Calculated properties

ordered ZnTe0.25S0.25Se0.5 (Pm) by DFT-r2SCAN (remark: doubtful: it includes the strain energy of another functional's geometry) => enthalpy of mixing ΔH_mix from the Pmc21 end members Zn2SSe and Zn2TeSe 26.79 meV/atom